DFT results

r2SCAN run on RhAl3 in P4/mmm, (110) surface, 10.1 Å film finished: WF = 4.57 eV
PBE run on Li2Mg in Cmcm, #63, Cd_Mg defect, substituted fraction x = 1/12 finished: a-axis length = 4.878 Å, b lattice parameter = 10.23 Å, c = 4.878 Å, average distance from the impurity site to the 14 nearest atoms = 3.134 Å, atomic volume change ΔΩ/Ω_0 = -0.939 %
r2SCAN run on TiNbGe4 in F222, #22 finished: a-axis length = 5.025 Å, b lattice parameter = 8.684 Å, c = 8.812 Å
r2SCAN run on SnPbSSe, neutral Pb-on-Se antisite in a sheet, 36-atom cell, from the pure elements (remark: doubtful: it includes the strain energy of another functional's geometry) finished: E_f = 3.09 eV
rSCAN run on PtGe2 (010) surface in Pnnm, #58, 9.4 Å thick finished: WF = 4.76 eV
PBEsol run on Sc2ZnAl (110) surface in Fm-3m, #225, 7.1 Å thick finished: surface energy = 1.48 J/m^2
LDA run on Ru3Co (001) surface in C2/m, #12, 4.6 Å thick finished: WF = 5.01 eV
PBEsol run on SrPbCuO3 in Imm2 finished: density of electronic states g(E) within roughly 0.2 eV on either side of the Fermi level = 0.126 states/eV per atom
r2SCAN run on HfRh3 (111) surface in Pm-3m, #221, 6.8 Å thick finished: density of electronic states g(E) within roughly 0.2 eV on either side of the Fermi level = 1.043 states/eV per atom
LDA run on MgSn2O4 in Imma, #74 finished: a-axis length = 6.212 Å, b lattice parameter = 6.928 Å, c = 8.725 Å
PBEsol run on Zn4Sn2SiGeO12 in R3, #146 (remark: doubtful: it includes the strain energy of another functional's geometry) finished: E_mix (ref. Zn2SnGeO6 and Zn2SnSiO6, both R3) = 3.367 meV/atom
PBEsol run on Sc2YAl2N5 in R-3m, #166, C_N defect (next to 3 Al and 3 Sc), 5% C doping finished: calculated largest gap near E_F = 0.217 eV, calculated energy gap between occupied and unoccupied states = 0.000 eV
PW91 run on Nb2O5 (010) surface in Pmmn, #59, 6.4 Å thick finished: ionization potential = 5.84 eV [experiment: Nb2O5 (phase not stated): ionisation energy 7.79 eV]
r2SCAN run on NbP in I41md, (110) surface, 4.7 Å film (remark: doubtful) finished: WF = 4.60 eV
PBEsol+D3 run on Al2SeS in R3m, #160, sheet, number of layers: 3 (remark: doubtful) finished: electron affinity = 4.71 eV
SCAN run on alpha-TiNI in Pmmn (remark: doubtful: it includes the strain energy of another functional's geometry) finished: formation enthalpy = -1.46 eV per atom
PBEsol run on tetragonal MoB (110) surface, 6.6 Å thick finished: surface energy = 3.03 J/m^2
PBE run on Li2TaNbO6 in R-3, #148 finished: volume = 10.8 Å3/atom
MACE-MPA-0 (machine-learned potential) run on Li2MnCoAs2 in P-4m2, #115 finished: volume = 15.0 Å3/atom
PBEsol run on HfTiO4 (100) surface in P2_1, #4, 9.7 Å thick finished: calculated lowest direct bandgap = 2.360 eV
r2SCAN run on SiSe2 in I-42d, #122 finished: calculated lowest direct bandgap = 2.881 eV
MACE-MPA-0 (machine-learned potential) run on Mg3Au (0001) surface in P6_3/mmc, #194, 8.5 Å thick finished: surface energy = 0.79 J/m^2
PBE+D3(BJ) run on La2OSe2 in P2_1/c, #14 (remark: doubtful: it includes the strain energy of another functional's geometry) finished: formation enthalpy = -2.66 eV per atom
LDA run on NbSn2S4Se2 in Cm, #8 (remark: doubtful: it includes the strain energy of another functional's geometry) finished: formation enthalpy = -0.60 eV per atom